DFT results

Within r2SCAN+rVV10, ScCr2VS6 in R-3, #148 is found to have a largest atomic magnetic moment of 2.76 Bohr magnetons, a volume magnetization μ_0M of 0.51 T and a magnetic energy difference ΔE = E_other − E_FM (lowest-energy other order) of 8 meV per magnetic atom.
Within r2SCAN+U, SrLaNiO4 in I4mm, #107 (remark: the magnetic order is undecided) is found to have a largest atomic magnetic moment of 1.19 Bohr magnetons, a volume magnetization μ_0M of 0.13 T, a spin polarization ratio at the Fermi energy (absolute value) of 100 % and a magnetic energy difference ΔE = E_other − E_FM (lowest-energy other order) of 1 meV per magnetic atom.
KEuCl3 in Cmcm, #63 was studied in r2SCAN+rVV10 (remark: the magnetic order is undecided), where its largest atomic magnetic moment equals 6.87 Bohr magnetons, its volume magnetization μ_0M equals 0.58 T and its magnetic energy difference ΔE = E_other − E_FM (lowest-energy other order) equals 0.0 meV per magnetic atom.
Within r2SCAN meta-GGA, Y3Cm2P4 in R-3m is found to have a largest atomic magnetic moment of 6.84 Bohr magnetons, a volume magnetization μ_0M of 0.00 T, a spin polarization ratio at the Fermi energy (absolute value) of 0.0 % and a magnetic energy difference ΔE = E_other − E_FM (lowest-energy other order) of -21 meV per magnetic atom.